calcium bismuth gallium oxide (Ca2BiGaO6) (No. 14) by DFT (r2SCAN) => maximum phonon frequency 675 1/cm, phonon band center 318 1/cm, first-moment Debye temperature 610 K, maximum phonon gap 22 1/cm, zero-point energy (ZPE) 59.1 meV atom⁻¹, specific heat cv at 298 K 0.442 J/(g K)
silver manganese oxide (AgMnO2) (No. 12) by r²SCAN+U => maximum phonon frequency 674 1/cm, maximum ωLO(Γ) 673 1/cm, phonon band center 318 1/cm, first-moment Debye temperature 609 K, maximum phonon gap 0 1/cm, zero-point energy (ZPE) 59.1 meV atom⁻¹
Sr2FeSbO6 (P21/c) by r²SCAN+U => maximum phonon frequency 764 1/cm, phonon band center 316 1/cm, first-moment Debye temperature 606 K, maximum phonon gap 73 1/cm, zero-point energy (ZPE) 58.8 meV atom⁻¹, specific heat cv at 298 K 0.447 J/(g K)
InAlSb2 (I-42d) by r²SCAN+rVV10 => maximum phonon frequency 320 1/cm, maximum ωLO(Γ) 320 1/cm, phonon band center 159 1/cm, first-moment Debye temperature 304 K, maximum phonon gap 109 1/cm, zero-point energy (ZPE) 29.5 meV atom⁻¹
Sr2BiFeO6 (P21/c) by r²SCAN+U => maximum phonon frequency 663 1/cm, phonon band center 284 1/cm, first-moment Debye temperature 545 K, maximum phonon gap 43 1/cm, zero-point energy (ZPE) 52.8 meV atom⁻¹, specific heat cv at 298 K 0.389 J/(g K)
zirconium telluride (Zr5Te6) (No. 164) by r²SCAN+rVV10 => maximum phonon frequency 221 1/cm, phonon band center 134 1/cm, first-moment Debye temperature 257 K, maximum phonon gap 0 1/cm, zero-point energy (ZPE) 24.9 meV atom⁻¹, specific heat cv at 298 K 0.216 J/(g K)
calcium magnesium selenide (CaMgSe2) (No. 123) by DFT (r2SCAN) => maximum phonon frequency 292 1/cm, maximum ωLO(Γ) 292 1/cm, phonon band center 148 1/cm, first-moment Debye temperature 285 K, maximum phonon gap 0 1/cm, zero-point energy (ZPE) 27.6 meV atom⁻¹
Mo (Im-3m) by DFT (r2SCAN) => maximum phonon frequency 268 1/cm, phonon band center 193 1/cm, first-moment Debye temperature 371 K, maximum phonon gap 0 1/cm, zero-point energy (ZPE) 35.9 meV atom⁻¹, specific heat cv at 298 K 0.241 J/(g K) [measured: Debye temperature = 375 K (average value)]
C8H8CoN4O2S2 (P21/c) by r²SCAN+rVV10 => maximum phonon frequency 3219 1/cm, phonon band center 964 1/cm, first-moment Debye temperature 1849 K, maximum phonon gap 893 1/cm, zero-point energy (ZPE) 179.3 meV atom⁻¹, specific heat cv at 298 K 0.932 J/(g K)
cesium thallium yttrium sulfide (CsTlY2S4) (No. 187) by r²SCAN+rVV10 => maximum phonon frequency 316 1/cm, maximum ωLO(Γ) 316 1/cm, phonon band center 159 1/cm, first-moment Debye temperature 304 K, maximum phonon gap 17 1/cm, zero-point energy (ZPE) 29.5 meV atom⁻¹
rubidium chromium oxide (RbCr3O8) (No. 12) by r²SCAN+U => maximum phonon frequency 1033 1/cm, phonon band center 404 1/cm, first-moment Debye temperature 775 K, maximum phonon gap 334 1/cm, zero-point energy (ZPE) 75.2 meV atom⁻¹, specific heat cv at 298 K 0.585 J/(g K)
zinc manganese titanium oxide (ZnMnTi2O6) (No. 146) by r²SCAN+U => maximum phonon frequency 742 1/cm, maximum ωLO(Γ) 734 1/cm, phonon band center 360 1/cm, first-moment Debye temperature 690 K, maximum phonon gap 0 1/cm, zero-point energy (ZPE) 66.9 meV atom⁻¹